DFT results

When the SrZn2InGa(100) surface (I4mm) (8.8 Å film) is calculated with HSE12s, the vacuum work function is 3.53 eV.
When a 2D slab of TaS2 is calculated with DFT (LDA), the vacuum work function is 5.38 eV.
We ran DFT (LDA) on the BaMgAg(100) surface (I4/mmm) (11.8 Å film) and found that its vacuum work function is 3.06 eV.
When a (100) film of FeIrB (about 8 Å thick (on the ordered crystal's own axes), with Mn for the outermost Fe) is calculated with DFT-r2SCAN, the vacuum work function is 4.52 eV.
We ran DFT-r2SCAN on the TiV4Cr(010) surface (C2/m) (8.3 Å film) and found that its vacuum work function is 4.59 eV.
We ran DFT-r2SCAN on the (110) surface of RhCo2Ni (P4mm) (5.4 Å film) and found that its vacuum work function is 4.66 eV.
When the Pt2PdGe4(11-20) surface (R-3m) (4.0 Å film) is calculated with DFT-PBEsol, the vacuum work function is 4.59 eV.
When the (010) surface of Zr2Ta2MoC5 (Imm2) (9.0 Å film) is calculated with vdW-DF3-opt1, the vacuum work function is 3.76 eV.
We ran r2SCAN+rVV10 on the (001) surface of ZrCoGa2 (Cmcm) (9.5 Å film) and found that its vacuum work function is 4.36 eV.
We ran DFT-r2SCAN on the Mg3La4Sc(110) surface (P4/mmm) (13.7 Å film) (remark: doubtful: the cells may differ in a second way, such as a distortion that only some of them made, so their differences needn't come from the stated change) and found that its vacuum work function is 3.04 eV.
We ran WC on the AgCu2Zn3(110) surface (P4/mmm) (6.0 Å film) and found that its vacuum work function is 4.50 eV.
We ran DFT-HSE06 on the (11-20) surface of NbW4Mo (P3m1) (6.7 Å film) and found that its vacuum work function is 4.83 eV.
We ran r2SCAN+SOC on the (10-10) surface of Y3RhIn2Al3 (P-62m) (6.2 Å film) and found that its vacuum work function is 3.36 eV.
When the Mo2Al(10-11) surface (P-3m1) (4.4 Å film) is calculated with DFT-PBEsol, the vacuum work function is 3.95 eV.
When a (11-20)-oriented slab of Mg2Pd3Sb (about 9 Å thick (on the ordered crystal's own axes), with Ca for the outermost Mg) is calculated with DFT-r2SCAN, the vacuum work function is 2.86 eV.
When the Sc4Cu2ZnAl(11-20) surface (R-3m) (11.6 Å film) is calculated with DFT-HSE06, the vacuum work function is 3.83 eV.
When the (001) surface of Sc2ZrN3 (Immm) (9.5 Å film) is calculated with DFT-PBEsol, the vacuum work function is 2.36 eV.
When the Nb5IrRh4(101) surface (P4/mmm) (5.6 Å film) is calculated with DFT-r2SCAN, the vacuum work function is 4.01 eV.
When the (010) surface of FeRhS4 (P21/c) (8.2 Å film) is calculated with DFT-HSE06, the vacuum work function is 4.69 eV.
When the MoCo5(10-10) surface (P-62m) (15.1 Å film) is calculated with HSEsol (remark: doubtful), the vacuum work function is 4.55 eV.
When the Y2Ni3Cu(10-10) surface (P6_3/mmc) (4.4 Å film) is calculated with DFT-HSE06, the vacuum work function is 3.16 eV.
We ran SOGGA on the Rh3Sn4(10-11) surface (R-3m) (10.5 Å film) and found that its vacuum work function is 4.24 eV.
We ran v2-sregTM on the (100) surface of NiBi4 (P4/nbm) (9.7 Å film) and found that its vacuum work function is 3.72 eV.
When the (100) surface of Sc3Zn7Ga2 (C2/m) (4.2 Å film) is calculated with DFT-r2SCAN (remark: doubtful), the vacuum work function is 3.93 eV.
We ran mBEEF on the Rh2Cu5(001) surface (C2/c) (10.0 Å film) and found that its vacuum work function is 4.39 eV.
We ran DFT-r2SCAN on the NbNiGe(100) surface (Pnma) (9.4 Å film) and found that its vacuum work function is 4.79 eV.
We ran DFT-HSE06 on the NpSi(001) surface (Cmcm) (13.6 Å film) and found that its vacuum work function is 3.95 eV.
When the MgZrPdAg(110) surface (F-43m) (9.3 Å film) is calculated with DFT-HSE06, the vacuum work function is 3.77 eV.
When the Sr2NiCu3Si2(11-20) surface (P3m1) (4.1 Å film) is calculated with r2SCAN+rVV10, the vacuum work function is 3.40 eV.
When the RhCo4(101) surface (I4/mmm) (10.1 Å film) is calculated with BEEF-vdW, the vacuum work function is 4.68 eV.
We ran DFT-PBEsol on a (10-10)-oriented slab of MnNi5 (about 7 Å thick ({11-20} on the underlying hexagonal axes)) and found that its vacuum work function is 4.64 eV.
When the (11-20) surface of Sr2YS3 (P-3m1) (8.1 Å film) is calculated with DFT-r2SCAN, the vacuum work function is 2.00 eV.